First-principles data

Task: estimate the r2SCAN+U result for CsBa2NpO5 (#71).
Answer: ⟨q_Bader⟩(Cs) 0.83 e, ⟨q_Bader⟩(Ba) 1.54 e, ⟨q_Bader⟩(Np) 2.62 e and ⟨q_Bader⟩(O) -1.30 e

Q: What does r2SCAN+rVV10 give for K3Tm2SbTe6 (C2/m)?
A: The formation energy per atom is -1.3 eV per atom.

Q: What does r²SCAN give for Bi6Ti3TeO18 (#1)?
A: The distance to the convex hull is 0.0 meV/atom, the energy of cohesion is 4.86 eV per atom, the ρ is 8.20 g/cm3 and the formation energy per atom including spin-orbit coupling is -1.860 eV per atom.

Q: What does r²SCAN give for Cm4SiS3 (#139)?
A: The mean net Bader charge per curium atom is 1.51 e, the ⟨q_Bader⟩(Si) is -1.69 e and the ⟨q_Bader⟩(S) is -1.45 e.

Q: What does r²SCAN give for Ca2Ag4ZnGa3 (#115)?
A: The imaginary part of the interband dielectric function at 3 eV is 3.4 and the imaginary part of the interband dielectric function at 5 eV is 4.5.

Q: What does r2SCAN+rVV10 give for C32H28N4NiO8 (#2)?
A: The per-atom electron population of the occupied N(2p) states is 3.6, the normalized first moment of the occupied N 2p projected density of states about the VBM is -5.54 eV, the per-atom electron population of the occupied H(1s) states is 0.6, the normalized first moment of the occupied H 1s projected density of states about the VBM is -6.69 eV, the per-atom electron population of the occupied Ni(3d) states is 8.3 and the normalized first moment of the occupied Ni 3d projected density of states about the VBM is -1.41 eV.

Q: What does r²SCAN give for Cs2Ca2P6O18·2H2O (#14)?
A: The distance between the nearest hydrogen and oxygen atoms is 0.97 Å, the distance between the nearest phosphorus and oxygen atoms is 1.48 Å, the distance between the nearest calcium and oxygen atoms is 2.26 Å and the distance between the nearest cesium and oxygen atoms is 3.06 Å.

Task: estimate the r²SCAN result for Rh6ZnP4 (#187).
Answer: ⟨q_Bader⟩(Rh) -0.08 e, ⟨q_Bader⟩(Zn) 0.64 e and ⟨q_Bader⟩(P) -0.04 e

Task: estimate the r²SCAN result for YAuZn4 (#187).
Answer: ⟨q_Bader⟩(Y) 1.71 e, ⟨q_Bader⟩(Au) -1.23 e and ⟨q_Bader⟩(Zn) -0.12 e

Q: What does r2SCAN+U give for V2O3F (Cmcm)?
A: The V/N is 11 Å³ per atom.

Q: What does r2SCAN+U shifted to the HSE06 gap give for Mg9V10O24 (#2)?
A: The computed onset–gap separation (E_onset − E_gap) is 0.73 eV, the energy at which direct absorption first reaches 10 per micrometre is 3.23 eV, the direct absorption coefficient at 589 nm is 0.00 per μm and the ideal solar cell efficiency for a 0.5 μm thick absorber with direct absorption only is 4.3 %.

Task: estimate the r²SCAN result for TiNi9As2 (#123).
Answer: closest Ni–Ni contact distance 2.50 Å, distance between the nearest nickel and arsenic atoms 2.51 Å and distance between the nearest titanium and nickel atoms 2.51 Å

Q: What does r²SCAN give for CuCo4FeSe8 (#216)?
A: The bulk modulus K is 95 GPa.

Task: estimate the r²SCAN result for CsEu(BH4)3 (#18).
Answer: magnetic moment 0.4 Bohr magnetons per atom

Task: estimate the r²SCAN result for Ta2MnRh9 (#123).
Answer: (ρλ)_max (worst transport axis) 12.9 ×10⁻¹⁶ Ω m² and degree of spin polarization of the current -11 %

Q: What does r²SCAN give for Ca2CuSi (#38)?
A: The ⟨V_Bader⟩(Ca) is 16.1 Å^3, the ⟨V_Bader⟩(Cu) is 29.5 Å^3 and the ⟨V_Bader⟩(Si) is 34.8 Å^3.

Task: estimate the r²SCAN result for Hf2ZrTiN (#123).
Answer: density of states at the Fermi level 0.97 per eV per atom

Task: estimate the r²SCAN result for Pd4AuAl (#65).
Answer: average interband contribution to Im(ε) in the 800–2500 nm range 37

Task: estimate the r²SCAN result for NiGeAs (#31).
Answer: bulk modulus K 122 GPa

Q: What does r2SCAN shifted to the HSE06 gap give for RbPbRhF6 (#74)?
A: The na(589 nm) is 1.73, the b-axis refractive index at 589 nm is 1.68 and the refractive index for 589 nm light polarised parallel to the c-axis is 1.68.

Q: What does r2SCAN+rVV10 give for SnSbSe2Br (#11)?
A: The per-atom electron population of the occupied Sn(5s) states is 1.9, the normalized first moment of the occupied Sn 5s projected density of states about the VBM is -5.49 eV, the per-atom electron population of the occupied Sn(5p) states is 1.7, the per-atom electron population of the occupied Sb(5s) states is 1.9, the normalized first moment of the occupied Sb 5s projected density of states about the VBM is -8.66 eV and the per-atom electron population of the occupied Sb(5p) states is 2.4.

Task: estimate the r²SCAN result for PaNiRh2 (#123).
Answer: ⟨V_Bader⟩(Pa) 17.3 Å^3, ⟨V_Bader⟩(Ni) 12.4 Å^3 and ⟨V_Bader⟩(Rh) 16.4 Å^3

Q: What does r²SCAN give for Mg2Al3CrS8 (R-3m)?
A: The bulk modulus K is 88 GPa.

Task: estimate the r²SCAN result for Ta2Ir2InSb (I-42d).
Answer: per-atom electron population of the occupied In(5p) states 2.5, normalized first moment of the occupied In 5p projected density of states about the VBM -2.58 eV, per-atom electron population of the occupied Sb(5s) states 1.5, normalized first moment of the occupied Sb 5s projected density of states about the VBM -10.47 eV, per-atom electron population of the occupied Sb(5p) states 3.5 and normalized first moment of the occupied Sb 5p projected density of states about the VBM -4.10 eV

Q: What does r2SCAN+rVV10 give for Rb2CeCu3Te5 (#12)?
A: The formation energy per atom is -0.8 eV per atom.

Task: estimate the r²SCAN result for CoBe5 (#216).
Answer: plasma energy 5.03 eV, root-mean-square Fermi velocity 4.29 ×10⁵ m/s, product of electrical resistivity ρ and carrier mean free path λ 8.87 ×10⁻¹⁶ Ω m² and degree of spin polarization of the current -2 %

Task: estimate the r2SCAN+rVV10 result for the 121Sb nuclear gamma resonance (NGR) spectrum of BaSb2O4 (#12).
Answer: mean isomer shift δ with respect to InSb -2.25 mm/s

Q: What does r2SCAN+rVV10 give for mascagnite (ammonium sulfate)?
A: The ⟨V_Bader⟩(N) is 15.3 Å^3, the ⟨V_Bader⟩(H) is 2.5 Å^3, the ⟨V_Bader⟩(S) is 3.6 Å^3 and the ⟨V_Bader⟩(O) is 16.7 Å^3.

Task: estimate the r²SCAN result for Cu15Zn4In (#123).
Answer: energy width ΔE of the hyperbolic window 0.00 eV and average interband contribution to Im(ε) in the 800–2500 nm range 12

Task: estimate the r²SCAN result for TlLaW2O8 (C2/m).
Answer: ⟨V_Bader⟩(Tl) 26.7 Å^3, ⟨V_Bader⟩(La) 18.1 Å^3, ⟨V_Bader⟩(W) 9.1 Å^3 and ⟨V_Bader⟩(O) 14.1 Å^3

Task: estimate the r²SCAN result for NaBi(CO3)2 (C2/c).
Answer: absolute value of eQV_zz/h at the bismuth nucleus 202 MHz, frequency of the uppermost Bi NQR line 32.6 MHz, Vzz(C) 3.96 ×10²¹ V/m² and EFG asymmetry parameter η at the C site 0.15

Task: estimate the r²SCAN result for Zr3C2P (P63/mmc).
Answer: imaginary part of the interband dielectric function at 0.5 eV 9.4, imaginary part of the interband dielectric function at 0.75 eV 6.5, imaginary part of the interband dielectric function at 1 eV 8.0, imaginary part of the interband dielectric function at 1.25 eV 12, imaginary part of the interband dielectric function at 1.5 eV 18 and imaginary part of the interband dielectric function at 2 eV 24